crystal  symmetry  case  theory  result
MgBeO2  P3121, no. 152  -  r²SCAN  atomic volume 8.7 Å^3/atom
trirutile copper(II) tantalate  -  -  r²SCAN  density 8.46 g/cm³; E_hull (compound itself excluded from the hull) 38 meV per atom; cohesive energy (E_coh) 6.63 eV per atom; N(EF) 0.11 per eV per atom
Au2SiS4  C2/m, no. 12  -  r2SCAN+rVV10  density 5.60 g/cm³; cohesive energy (E_coh) 3.85 eV per atom
CeRuAg2  P4/nmm  -  GGA-PBE  density 9.61 g/cm³; E_hull (compound itself excluded from the hull) 91 meV per atom; cohesive energy (E_coh) 4.13 eV per atom; N(EF) 1.08 per eV per atom
K2Cu3F11  Immm, no. 71  -  r²SCAN  largest atomic magnetic moment 1.07 Bohr magnetons; magnetisation μ0M 0.00 T
potassium-exchanged natrolite (K2Al2Si3O10·2H2O)  -  -  r2SCAN+rVV10  ΔHf -2.52 eV per atom
chromium ferrite (Fe2CrO4)  Imma, no. 74  start: HSE06  G₀W₀@HSE06  QP energy gap Eg from HSE06-based G0W0 1.90 eV; spin-conserving Eg^dir (G0W0/HSE06) 3.36 eV; spin splitting of the conduction band edge (HSE06+G0W0) 1.77 eV; valence band edge spin splitting (HSE06+G0W0) 1.46 eV
tin(II) pyrophosphate (Sn2P2O7)  Fdd2, no. 43  -  r²SCAN  calculated band gap Eg 3.89 eV
LaCuSi  P63/mmc, no. 194  -  r²SCAN  net magnetization 0.00 μB/atom
Tl2HgSe4  Cmc21, no. 36  -  r2SCAN with spin-orbit coupling  r²SCAN conduction-band-edge Rashba constant 0.86 eV Å; single-axis share of the spin texture at the conduction band minimum in r²SCAN 58 %; overall weight of one spin axis in the CB-edge spin texture with the r2SCAN meta-GGA 57 %; valley splitting Δv of the valence band edge at the r²SCAN level 0.000 meV
Mn3Ni8Cu2Ga3  P4/mmm, no. 123  -  r²SCAN  energy gain of the FM state over the most stable alternative spin configuration 49 meV per magnetic atom
Na2Mn(SO4)F2  C2/c  element: Na  PBEsol+U+V (each end's U and V by linear response)  average voltage for full Na extraction (PBEsol+U+V) 4.44 V